DFT results

With r2SCAN shifted to the HSE06 gap, we obtain for Mg(NO3)2 (Pca2_1) a refractive index n (λ → ∞) of 1.62, a high-frequency dielectric constant of 2.63, an index of refraction at 589 nm of 1.65, a birefringence Δn at long wavelengths of 0.024, a Δn(589 nm) of 0.025 and an Abbe number of 38.
Calculations on Y4Ru2Pt (R-3m) with r2SCAN meta-GGA yield a shear modulus of 33.3 GPa, an elastic modulus of 89.3 GPa, a Poisson's ratio of 0.34, a ρ_calc of 7.95 g/cm³, a bulk modulus of 94.6 GPa and a universal elastic anisotropy index of 1.5.